PET-OMat-S (machine-learned potential) predicts that a W atom occupying a Sc lattice site in Sc2NbSi2 [#127] (substituted fraction x = 1/12) has a substitution energy E_sub of 0.76 eV.
BEEF-vdW gives Sc6SnGeN [F-43m] a density of states within about 0.4 eV of the Fermi energy of 1.087 states/eV per atom and a formation energy referenced to the Fm-3m phases of Sc6Sn2N and Sc6Ge2N of 9.321 meV per atom.
r2SCAN predicts that Rh4Al(110) [#87] (thickness t = 4.2 Å) has a work function of 4.53 eV.
HSE06 predicts that Cs2NaFeH6 [#164] (remark: doubtful: the run may have ended in a false, metastable or unconverged electronic or spin state) has a theoretical E_gap of 0.00 eV.